Computed values

LAK on r2SCAN geometries gives an O atom (of a hydroxyl; neighbours Zn at 1.88 Å (which has 4 O), Zn at 1.98 Å (4 O); H at 0.986 Å; 0.99 Å from the defect) at interstitial H (charge -1; as a hydroxyl; nearest metals Zn at 2.2 Å, Zn at 2.4 Å, Ga at 2.5 Å, Ga at 3.0 Å and Ga at 3.0 Å) in a-GaZnO (Ga:Zn = 1:1) (remark: such values missed their lab check; a learned potential made the glass; metals trap two of the electrons; includes a lasting rearrangement of the glass) a C_Q (e²qQ/h) of ¹⁷O of 6.66 MHz and an electric-field-gradient (EFG) asymmetry η of 0.39. RPBE//rev-vdW-DF2 gives the reaction O2* → 2 O* on Ir(211) precovered with 1.6 (Cp) per nm² (1.82 nm² cell) (remark: not checked against measurements) an energy change of the surface reaction, each species adsorbed on its own of -2.51 eV. rev-vdW-DF2 gives the reaction CoCp(CO)2* → CoCp(CO)* + CO* on Si-terminated CoSi2(111) precovered with 3.4 (Cp) per nm² (1.49 nm² cell) (remark: this method missed its lab check on clean surfaces' barriers; the barrier may be far too high, as the path may not begin at the reactant's lowest pose; the layer rearranges into a higher form than its reference, and a lower one may exist; the search may have missed a lower arrangement of the layer) an activation energy from the adsorbed reactant of 1.33 eV and an ETS relative to the gas-phase reactant of 0.69 eV. HSE06 gives Se on P's site next to a vacancy of In in zinc-blende InP in F-43m (charge -1, spin 1/2, about Cs symmetry, nucleus: In with 4 P at 2.53 to 2.60 Å, 6.39 Å from the atom with the most spin, mean of 2 alike) (remark: the isotropic part lacks core polarization) an isotropic part of the ¹¹⁵In hyperfine interaction of 29.0 MHz and an anisotropic ¹¹⁵In hyperfine interaction constant b (A∥ = a + 2b) of 3.38 MHz. transition-state theory on HSE06-D3(BJ)//r2SCAN+rVV10 gives the reaction N-H* + Sb(OEt)3 → N-Sb(OEt)2* + EtOH (first ligand exchange) on β-Si3N4(0001) with mixed NH2 (6.0 per nm²) and NH (6.0 per nm²) termination (1.50 nm² cell) (remark: r2SCAN+rVV10 missed its lab check on barriers) a lg(k/s⁻¹), adsorbed state → TS, at 100 °C of 1.1, a lg(k/s⁻¹), adsorbed state → TS, at 200 °C of 3.5, a lg(k/s⁻¹), adsorbed state → TS, at 300 °C of 5.1 and a lg(k/s⁻¹), adsorbed state → TS, at 400 °C of 6.2. RPBE-D3//r2SCAN+rVV10 gives CO on bare Ge(111)-(2×2) featuring adatoms and rest atoms (coverage 0.60 per nm², intact) (remark: the same calculation in r2SCAN+rVV10 missed its lab check; at best metastable, as a reacted form is lower in r2SCAN+rVV10) an adsorbate binding energy Eb (more negative = stronger binding) of -0.15 eV. RPBE gives an adsorbed Zn 3-mer on O-modified Mo(110) (2×1 adlayer, θ = 1/2, threefold-coordinated sites) (lowest form found, unreacted with the surface) (remark: the same calculation in r2SCAN+rVV10 missed its lab check) an energy per atom to break the cluster up completely into isolated adatoms on the surface of 0.17 eV, a ΔE for detaching one adatom to infinite separation on the surface of 0.29 eV, a ΔE per atom relative to bulk metal of 0.22 eV and an E_bind per atom, free-atom reference (positive = stable) of 0.52 eV. G0W0@ωB97X-D3(BJ)//ωB97X-D3(BJ) predicts that gaseous Ta(NEtMe) (name: (ethylmethylamido)tantalum) (remark: not checked against measurements) has a BE of occupied level 13 (levels counted from the highest, degeneracies grouped) of 15.9 eV, a BE of occupied level 14 (levels counted from the highest, degeneracies grouped) of 16.3 eV, a BE of occupied level 15 (levels counted from the highest, degeneracies grouped) of 19.4 eV, a BE of occupied level 16 (levels counted from the highest, degeneracies grouped) of 21.9 eV, a BE of occupied level 17 (levels counted from the highest, degeneracies grouped) of 24.0 eV and a BE of occupied level 18 (levels counted from the highest, degeneracies grouped) of 27.5 eV. DD-PBE0 on HSE06 geometries gives the Si-Al pair (Si_Hf–Al_Si) in tetragonal HfSiO4 in #141 (charge 0, spin 1/2, about C1 symmetry, nucleus: O with 1 Si at 1.63 Å and 2 Hf at 2.13 to 2.24 Å, 4.92 Å from the atom with the most spin) (remark: a lower, rearranged state exists) a ¹⁷O isotropic hyperfine coupling constant of -3.46 MHz, a ¹⁷O dipolar hyperfine coupling T (A∥ = a_iso + 2T) of -2.84 MHz and an atomic spin population (Voronoi partitioning) of 0.015 electrons. RPBE on r2SCAN geometries gives Cr impurity in cubic ZrN in #225 (rich limits set by the pure elements or spontaneous vacancies, ignoring other compounds) (remark: not checked against measurements) an activation energy for interstitial diffusion at equilibrium under Zr-rich conditions, referenced to the most stable site of 5.12 eV and an activation energy for interstitial diffusion at equilibrium under N-rich conditions, referenced to the most stable site of 7.09 eV. RPBE gives Mg at the Mo(110)/Si-terminated 3C-SiC(111) coincidence interface (one solute atom per 0.84 nm², matched at 6:5 surface cells, rotated by 19.5°, SiC strained by 2.3% and 0.2%) (remark: not checked against measurements; an idealized interface, with no sites tried inside the SiC) a segregation energy at the most stable site, relative to a substitutional site in bulk Mo (negative = favorable segregation) of -0.60 eV. r2SCAN gives an O atom (bonded to 4 Zn; 3.41 Å from the defect) at an O vacancy (charge 0; the missing O was bonded to 4 Zn; nearest metals Zn at 1.5 Å, Zn at 1.7 Å, Zn at 2.4 Å, Zn at 2.9 Å and Zn at 3.0 Å) in a-GaZnO (Ga:Zn = 1:5) (remark: such values missed their lab check; a learned potential made the glass; includes a lasting rearrangement of the glass) a C_Q (e²qQ/h) of ¹⁷O of 2.28 MHz and an electric-field-gradient (EFG) asymmetry η of 0.56. r2SCAN gives Y on the vanadium site (Y_V) in hexagonal VN in #187 (remark: a structure wasn't relaxed in its final electronic state) an Y Bader charge of 1.67 e, a local magnetic moment on Y of 0.15 Bohr magnetons, a trace of the relaxation volume tensor of 11.5 Å^3, a closest Y-N contact of 2.20 angstrom and a closest Y-V contact of 2.69 angstrom. harmonic transition-state theory on r2SCAN+rVV10//rev-vdW-DF2 gives the Langmuir–Hinshelwood step MoI4* + H* → MoI3* + HI* on H-precovered (14.8 H per nm²), Si-terminated Mo3Si(110) (1.35 nm² cell) (remark: the same calculation in rev-vdW-DF2 missed its lab check on clean surfaces' barriers; the layer rearranges into a higher form than its reference, and a lower one may exist; an adsorbed state may be short-lived; the barrier may be far too high, as the path may not begin at the reactant's lowest pose; only an estimate, as no saddle converged; may be too fast, as any rise to the separated fragments isn't counted) a log10(kf/s⁻¹) at 200 °C, per site at unit coverages of -13.5, a log10(kf/s⁻¹) at 300 °C, per site at unit coverages of -8.7 and a log10(kf/s⁻¹) at 400 °C, per site at unit coverages of -5.3. r2SCAN+rVV10//rev-vdW-DF2 gives SiH2I2* → SiHI2* + H* on the Mo/Si-terminated (110) surface of tetragonal MoSi2 (remark: the same calculation in rev-vdW-DF2 missed its lab check; it probably has a faster way to split) an activation energy from the adsorbed reactant of 0.60 eV and an ETS relative to the gas-phase reactant of -2.16 eV. r2SCAN+rVV10 on rev-vdW-DF2 geometries predicts that an ordered monolayer of the thiol C12H10S (R-SH → RS* + ½ H2, R = biphenyl-4-yl) on (0001) face of bare cobalt (remark: this kind of calculation missed its lab check) has a surface coverage that minimizes the energy per molecule (out of 3.17, 3.81 and 4.76) of 3.17 molecules/nm². optB88-vdW//rev-vdW-DF2 gives AlH(CH3)2(ads) on (Al,Ir)-terminated IrAl(110) (Ir precoverage = 15.6 atoms/nm²) (1.02 nm² cell) (remark: the same calculation in rev-vdW-DF2 missed its lab check on clean surfaces; a bond is so stretched that an adsorbate may be little more than its pieces; a pose with a barely broken bond is lower; an adsorbed state may be short-lived; it may split as it lands) an adsorption energy ΔE_ads (exothermic negative) of -3.30 eV. HSE06 on r2SCAN geometries predicts that an O atom (bonded to 4 In; 3.54 Å from the defect) at interstitial H (charge -1; as a hydroxyl; nearest metals In at 2.6 Å, In at 2.6 Å, In at 2.9 Å, In at 3.2 Å and In at 3.5 Å) in amorphous In-Ga oxide (In:Ga = 3:1) (remark: such values missed their lab check; a learned potential made the glass; metals trap two of the electrons, and in HSE06 such forms are almost never as stable as charge +1) has a C_Q (e²qQ/h) of ¹⁷O of -1.65 MHz. r2SCAN gives a Zn atom (with a share of the trapped electrons; neighbours O at 1.91, 2.01 and 2.17 Å; nearest metal Ga at 2.39 Å; 1.48 Å from the defect) at an O vacancy with one H 3.5 Å away (charge -1; as H on metal; the missing O was bonded to 1 Ga and 3 Zn; the metals nearest to the vacant site are Zn at 1.5 Å, Ga at 1.7 Å, Zn at 2.0 Å, In at 3.3 Å and Ga at 3.5 Å) in amorphous 3:2:1 indium-gallium-zinc oxide (remark: not checked against measurements; a learned potential made the glass; metals trap two of the electrons, and in HSE06 such forms are almost never as stable as charge +1; without the cell's charged background, about 0.2 eV higher per unit of positive charge; with the core hole its sign may differ) a ΔEB(Zn 1s, initial state) with respect to the pristine-film Zn average of 0.86 eV and a Zn 1s BE shift (initial state only, same atom, defective minus pristine) of 1.16 eV. rev-vdW-DF2 predicts that the band of the umbrella of CH3 bonded to C (mixed with the wag of CH2 bonded to C and N; 3 modes per cell) at the reacting site after the step O-SiMe3* + SiH2(NEt2)2 → O-SiH2(NEt2)* + SiMe3(NEt2) (earlier: SiMe3(NMe2) binds at O-H and loses NMe2 as HNMe2) on α-cristobalite SiO2(101) surface with 4.9 single silanol groups per nm² (1.6 nm² cell) (remark: not checked against measurements; the product may have lower forms) has an IR intensity per cell with the field normal to the surface of 20 km/mol. harmonic transition-state theory on optB88-vdW//rev-vdW-DF2 gives *AlH2I → *AlHI + *H on Ni2Al3(10-11) (Al-terminated) (remark: the same calculation in rev-vdW-DF2 missed its lab check on barriers) a log10 kf(200 °C) in s⁻¹ of 7.1, a log10 kf(300 °C) in s⁻¹ of 8.1, a log10 kf(400 °C) in s⁻¹ of 8.8, a log10 of the backward rate constant in site⁻¹ s⁻¹ at 300 °C and unit coverages of 9.0 and a log10 of the reactive sticking coefficient at 300 °C of 0.0. BEEF-vdW on rev-vdW-DF2 geometries predicts that an ordered monolayer of the thiol C11H25NS (R-SH → RS* + ½ H2, R = 11-aminoundecyl) on bare Ta(110) (3.72 molecules per nm², 2 per cell) (remark: this kind of calculation missed its lab check; such changes were mostly too negative) has a work function shift relative to the uncoated surface of -2.46 eV. ωB97M-V/SMD//B3LYP-D4 with no outer waters predicts that aqueous-phase [Ce(C4H5O6)(H2O)6]3+ (dodecahedral, singlet, ligand bound by 1 alcohol O and 1 carboxyl O, protonated at alcohol O and carboxyl O ×2; ligand, in any protonation state: L-tartrate) has an IAO partial charge of Ce of 1.49 e, an IAO charge on the L-tartrate ligand of 0.15 e, an average intrinsic atomic orbital (IAO) charge per coordinated water molecule of 0.23 e and an IAO charge on the most positive H of 0.441 e. rev-vdW-DF2 gives substitutional Nb at the Ni site 2.1 Å below the Al/Ni-terminated NiAl(110) surface a Nb height above the topmost atoms of the clean surface of -1.81 angstrom, an off-site displacement of Nb of 0.33 angstrom, a shortest Nb–Ni distance of 2.56 angstrom, a shortest Nb–Al distance of 2.63 angstrom, a net Bader charge of Nb of -0.25 e and a largest atomic displacement in the host lattice of 0.41 angstrom.